{"compound": "As3 Bi2 Br3 Sc2", "space_group": "C2/m", "method": "PBE+D3(BJ)", "average first-shell bond length around the Br site [angstrom]": 3.059}
{"compound": "Br6 Pb1 Si1", "space_group": "C2", "method": "PBE+D3(BJ)", "average first-shell bond length around the Br site [angstrom]": 2.431}